Simulation summary

We ran r2SCAN on the (100) surface of MoRu4Al3 (I4/mmm) (4.2 Å film) and found that its N(E) within ~0.2 eV of EF is 1.062 states/eV per atom.
We ran LAK on TiCuAg3Al (Amm2) and found that its N(E) within ~0.4 eV of EF is 0.385 states/eV per atom.
When Ti2Ta2CoAl7 (Imm2) is calculated with HISS, the N(E) within ~0.4 eV of EF is 0.319 states/eV per atom, the spin polarization P close to the Fermi level is -3.18 % and the largest local magnetic moment (spin contribution) is 1.933 Bohr magnetons.
When the (110) surface plane of ScRhCoIn (F-43m) (8.8 Å thick film) is calculated with HSE06, the theoretical electronic band gap is 0.00 eV.
When P-site S in Li2SrAg2P2 (R-3m) (1 in every 8 substituted) is calculated with r2SCAN, the energy of substitution is -0.44 eV.
When the (001) surface plane of VSiO3 (C2/c) (5.0 Å thick film) is calculated with r²SCAN+D3(BJ)-ATM (remark: not the ground state), the ionization energy is 4.51 eV.
When Ni-site Pd (4-fold site) in Ca2CoNi3As4 (C222) (1 in every 9 substituted) is calculated with r²SCAN+rVV10 (remark: doubtful: it includes the strain energy of another functional's geometry), the energy of substitution is -0.32 eV.
We ran HSE06 on Li substituting for Sc in ScAlO3 perovskite (Pnma) (1 in 8) and found that its theoretical widest DOS gap near the Fermi level EF is 4.718 eV, its theoretical gap between the highest occupied and lowest unoccupied levels is 1.509 eV, its net spin magnetization integrated over the cell is 2 Bohr magnetons and its largest local magnetic moment (spin contribution) is 0.686 Bohr magnetons.
When YScIr (P-62m) is calculated with HLE17, the N(E) within ~0.2 eV of EF is 1.333 states/eV per atom.
We ran HSE06 on the (010) surface of Sr2ScSbO6 (P21/c) (11.4 Å film) and found that its EA is 3.00 eV.
We ran MS2 on a neutral Te interstitial in Cd2STe (P3m1) (36-atom cell, from the pure elements) (remark: doubtful: it includes the strain energy of another functional's geometry) and found that its E_form is 1.24 eV.
When Zr2Co2Sn (P4/mbm) is calculated with HSEsol, the theoretical electronic band gap is 0.00 eV.